Within HSE06 with spin-orbit coupling, Pb3GeTe4 in #221 is found to have a HSE06+SOC band gap of 0.05 eV and an E_inv (HSE06, negative for inverted bands) of 0.05 eV.
Bi2Sn3Te6 in #166 was studied in HSE06 with spin-orbit coupling, where its HSE06+SOC band gap equals 0.00 eV and its E_inv (HSE06, negative for inverted bands) equals 0.01 eV.